Simulation summary

1. cuprite Cu₂O, Ga-on-Cu substitution (Ga(Cu)): r2SCAN with HSE06 band edges (remark: a further charge may be stable; a charge may not be stable) highest thermodynamically stable charge state 2 e
2. TiSi₂ [Fddd], W-on-Ti substitution (W(Ti)): PBEsol on r2SCAN geometries (remark: not checked against measurements) heat of solution of tungsten (references: bulk W and bulk Ti) 0.52 eV
3. L12 Ag₃In, (111) surface orientation, [10-1] transport direction, no grain boundaries, purely diffuse surface scattering: r2SCAN + a Boltzmann size-effect model (remark: not checked against measurements; its bulk resistivity comes from a calculation that missed its lab check) resistivity of a 5 nm wide square wire at 295 K 22.3 micro-ohm cm, resistivity of a 10 nm wide square wire at 295 K 14.2 micro-ohm cm, resistivity of a 20 nm wide square wire at 295 K 9.88 micro-ohm cm
4. non-crystalline Ta₂O₅ with 4.7 surface OH groups per square nanometer, (benzene)(1,3-cyclohexadiene)ruthenium adsorbed, in-plane cell area 1.27 nm²: transition-state theory on r2SCAN+rVV10 (remark: not checked against measurements; one patch of a glass that a learned potential made; the slab has a lower form) molecular desorption activation energy from the local Arrhenius slope at 250 °C 1.12 eV, base-10 logarithm of the Arrhenius A factor for non-dissociative desorption in s⁻¹ at 250 °C 18.1, log10(k_des/s⁻¹) for molecular desorption at 150 °C 4.8, log10(k_des/s⁻¹) for molecular desorption at 250 °C 7.4, log10(k_des/s⁻¹) for molecular desorption at 350 °C 9.1, log10(k_des/s⁻¹) for molecular desorption at 450 °C 10.3